First-principles data

Task: estimate the r²SCAN+rVV10 result for Ba8Bi5S [No. 82].
Answer: modulus of rigidity 14 GPa and Young's modulus 36 GPa

Q: What does r²SCAN+rVV10 give for KBaTa2O6 [Fm-3m]?
A: The modulus of rigidity is 123 GPa and the Young's modulus is 308 GPa.